{"compound": "ordered Ta0.5Nb0.5O2", "space_group": "Pmn21, no. 31", "method": "PBEsol", "V/N [Å^3/atom]": 11.7}
{"compound": "Li2TaNbO6", "space_group": "R-3", "system": "+2.4% biaxial strain in the (0001) plane, other dimensions held", "method": "PET-OMAD-S (machine-learned potential)", "strain energy Es [meV per atom]": 10.69, "average in-plane normal stress (+ tensile, − compressive) [GPa]": 6.423}
{"compound": "In6P5As", "space_group": "C222", "system": "+1.2% biaxial strain in the (001) plane", "method": "r2SCAN", "d_max from In to its first coordination shell [Å]": 2.631, "strain perpendicular to the (001) plane [%]": -1.311}
{"compound": "ordered W0.5Mo0.5N", "space_group": "P-3m1, no. 164", "method": "PET-OMat-S (machine-learned potential)", "remark": "without LO-TO splitting", "highest Γ-point phonon frequency [1/cm]": 565}
{"compound": "L12-ordered Ni3Au", "method": "MACE-MPA-0 (machine-learned potential)", "remark": "without LO-TO splitting", "highest Γ-point phonon frequency [1/cm]": 225}
{"compound": "zirconium iron germanide (ZrFe6Ge6)", "space_group": "P6/mmm, no. 191", "system": "nonmagnetic calculation", "method": "r2SCAN", "ΔE relative to the FM-initialized calculation [meV per Fe atom]": 658.1}
{"compound": "ordered Sn0.5Ge0.5Se0.5Te0.5", "space_group": "Pmc21, no. 26", "system": "+2% (100) biaxial strain, out-of-plane dimension fixed", "method": "HSE03", "computed minimum direct band gap [eV]": 1.032}
{"compound": "YCo4Ni", "space_group": "P-6m2", "system": "+2.25% shear strain between [11-20] and [0001]", "method": "PBE", "net spin moment [μ_B/atom]": 0.98}
{"compound": "WSTe", "system": "ultrathin sheet", "method": "RPBE", "remark": "doubtful", "ionization potential (IP) [eV]": 3.74}
{"compound": "ordered SnZr0.5Ti0.5O3", "space_group": "Fm-3m, no. 225", "method": "r2SCAN", "V/N [Å^3/atom]": 13.1}
{"compound": "chromium sulfide (Cr2S3)", "space_group": "R-3, no. 148", "system": "[0001] axis strained uniaxially by +1.6%", "method": "CHGNet 0.3.0 (machine-learned potential)", "strain energy Es [meV per atom]": 0.654, "tension-positive uniaxial stress [GPa]": 0.802}
{"compound": "tungsten molybdenum silicide (W2MoSi6)", "space_group": "C222, no. 21", "system": "(001) biaxial strain, ε = -1%", "method": "PBEsol", "V/N [Å^3/atom]": 13.1}